| formula | space group | system | method | remark | result |
|---|---|---|---|---|---|
| 4H-SiC | P6₃mc, No. 186 | C_Si–Sc_Si, lowest-energy configuration for each charge state | r²SCAN | its two charges lie on unlike sites or axes; one charge would lose its carrier to a band; not checked against measurements | (+/0) defect level above the top of the valence band -0.39 eV; pressure derivative of the (+1/0) level position above the valence-band maximum 27 meV/GPa; rate of change with pressure of EC − ET for the (+1/0) level -25 meV/GPa |
| corundum (Al₂O₃) | - | Mo_Al defect, net spin moment: 0 μB for charge +3, 1 μB for charge +2 | HSE06 | - | (3+/2+) defect level above the top of the valence band 1.44 eV; (3+/2+) defect level below the bottom of the conduction band 6.68 eV |
| GaAs | - | As_Ga–Hᵢ, spin state with total moment 0 μB for defect charge +1 and 1 μB for defect charge 0, metastable form of the defect at charge +1 | HSE06 | one charge is never the lowest (negative U) | (+/0) defect level above the top of the valence band 0.65 eV; (+/0) defect level below the bottom of the conduction band 0.70 eV |
| ZrHfO₄ | P1̄, No. 2 | Auᵢ defect, ordered phase of the alloy | HSE06 | a lower state may be missing; spin-orbit coupling matters here, and is left out; the carriers may be the host's own; less sure for a partly filled d or f shell; the host's gap may be too narrow; this method missed its lab check | (3+/+) defect level above the top of the valence band 2.18 eV; (3+/+) defect level below the bottom of the conduction band 3.27 eV; (+/-) defect level above the top of the valence band 3.82 eV; (+/-) defect level below the bottom of the conduction band 1.63 eV |
| GaN | - | Mg_Ga–Zn_Ga, net spin moment: 1 μB for charge -1, 0 μB for charge -2 | HSE06 | the pair isn't bound at some charges | (-/2-) defect level above the top of the valence band 1.02 eV; (-/2-) defect level below the bottom of the conduction band 2.19 eV |
| zinc-blende ZnS | F4̄3m, No. 216 | Tiᵢ defect | r2SCAN with HSE06 band edges | a lower state may be missing; less sure for a partly filled d or f shell; an unsure finite-size correction; the host's gap may be too narrow | (4+/3+) defect level above the top of the valence band 0.36 eV; (4+/3+) defect level below the bottom of the conduction band 3.02 eV; (3+/2+) defect level above the top of the valence band 0.65 eV; (3+/2+) defect level below the bottom of the conduction band 2.73 eV |
| Si | - | Zn_Si–Oᵢ, spin state with total moment 0 μB for defect charge 0 and 1 μB for defect charge -1, metastable form of the defect at charge 0 | r²SCAN | this method missed its lab check | (0/-) defect level above the top of the valence band 0.44 eV; (0/-) defect level below the bottom of the conduction band 0.33 eV |
| H adatom on a freestanding WSi₂N₄ monolayer | - | - | dielectric-dependent range-separated hybrid r2SCAN | one charge is never the lowest in HSE06 (negative U); such values missed their lab check | (+/0) defect level above the top of the valence band 1.72 eV; (+/0) defect level below the bottom of the conduction band 1.54 eV; ε(+1/0) − E_vac -4.07 eV; (0/-) defect level above the top of the valence band 1.09 eV; (0/-) defect level below the bottom of the conduction band 2.17 eV; ε(0/-1) − E_vac -4.70 eV |
| luzonite AlGa₃As₄ | - | Ti_Ga defect, ordered phase of the alloy | r2SCAN with HSE06 band edges | less sure for a partly filled d or f shell; this method missed its lab check | (+/0) defect level above the top of the valence band 0.64 eV; (+/0) defect level below the bottom of the conduction band 1.03 eV; (0/-) defect level above the top of the valence band 1.36 eV; (0/-) defect level below the bottom of the conduction band 0.31 eV |
| Ge | - | In_Ge–N_Ge, lowest-energy configuration for each charge state | DD-r2SCAN | - | (0/-) defect level above the top of the valence band 0.45 eV; pressure derivative of the (0/-1) level position above the valence-band maximum 26 meV/GPa; rate of change with pressure of EC − ET for the (0/-1) level 23 meV/GPa |
| beta-Si₃N₄ | - | Mg_Si–Ti_Si, net spin moment: 1 μB for charge -1, 0 μB for charge -2 | r²SCAN | this method missed its lab check | (-/2-) defect level above the top of the valence band 0.82 eV; (-/2-) defect level below the bottom of the conduction band 4.17 eV |
| Mg interstitial in a-Zn₂SiO₄ | - | lowest-energy site per supercell, averaged over supercells | r2SCAN+rVV10 on r2SCAN geometries | not checked against measurements; a learned potential made the glass; charge or spin leaves the guest in some cells; a charge between them is left out, as it didn't stay on the guest | (2+/0) defect level above the top of the valence band 2.33 eV |